Calculated properties

rhombohedral yttrium oxyfluoride (No. 166), interstitial indium (In_{i}) diffusion, triply positive; r²SCAN (remark: r2SCAN's barrier changed by +0.36 eV from the smaller supercell to the larger, so it may not be converged in the cell's size; In r2SCAN the search met a form with two or more host atoms on other elements' sites, 3.2 eV under the path's top; The lowest form's or the saddle's largest moves, in the smaller cell and then in HSE06, add up to over 0.8 Å, so HSE06's value is less sure); migration barrier in the (0 0 1) plane 3.51 eV; activation barrier for 3D migration (upper bound) 3.96 eV
fluorite-type calcium fluoride (No. 225), interstitial titanium (Ti_{i}) diffusion, doubly positive, unpaired electrons: 2; r²SCAN; ΔEm for 3D migration 3.41 eV
3C-silicon carbide, diffusion of silicon-site gallium via silicon vacancies, doubly negative, unpaired electrons: 3; HSE06 (remark: The lowest form has the vacancy as far from the guest as the definition allows, so they may repel, and be kept together only by the definition; If the spin changes on the way, to 1 unpaired electrons, the barrier in r2SCAN could be as low as 3.69 eV; If the spin changes on the way, to 1 unpaired electrons, the barrier in HSE06 could be as low as 3.60 eV; this method missed its lab check); ΔEm for three-dimensional migration 3.88 eV
ordered zinc-blende SiGe, interstitial zinc (Zn_{i}) diffusion, doubly positive; CCSD(T) embedded in RPA+ (remark: The region's orbitals weren't clearly set apart from the rest in both structures, so the two regions may not be alike; The program warned of embedding_orbital_count_uncertain); ΔEm for three-dimensional migration 0.33 eV
CdTe (cadmium telluride), interstitial hafnium (Hf_{i}) diffusion, net charge +4; HSE06; ΔEm for 3D migration 1.86 eV
rutile tin dioxide, interstitial vanadium diffusion, net charge +4, unpaired electrons: 1; r²SCAN (remark: this method missed its lab check); migration energy Em parallel to [0 0 1] 0.66 eV
ZnTe (F-43m), Li migration by the vacancy mechanism, zinc-blende, on Zn's site, paired with a vacancy of Zn, charge -3; r²SCAN (remark: The guest and the vacancy have formal charges of one sign, so they may repel, and be kept together only by the definition); ΔEm for 3D migration 1.20 eV; highest TS energy among impurity hops 0.43 eV
GaN, Cl migration by the interstitial mechanism, wurtzite, charge +1; RPA+ on HSE06's orbitals (remark: this method missed its lab check); ΔEm for three-dimensional migration 1.15 eV